DFT-PBEsol run on AgAuHf, (110)-oriented film, thickness ≈ 8 Å, Cu substituted for the outermost Ag finished: average nearest-neighbour interatomic distance = 2.788 Å, vertical distance between the top and bottom atoms = 4.894 Å, distance from a substituted site to the nearest host atom in the film = 2.699 Å